DFT results

According to DFT-r2SCAN, Au2AgSb (Pmc21) has a volume-normalized absorption cross section of a small nanosphere in water (400–700 nm) of 17 μm²/μm³ and a volume-normalized absorption cross section of a small nanosphere in water (700–1350 nm) of 2.9 μm²/μm³.

At the DFT-r2SCAN level, Y2Zn6In (P-3m1) shows a volume-normalized absorption cross section of a small nanosphere in water (400–700 nm) of 17 μm²/μm³ and a volume-normalized absorption cross section of a small nanosphere in water (700–1350 nm) of 4.3 μm²/μm³.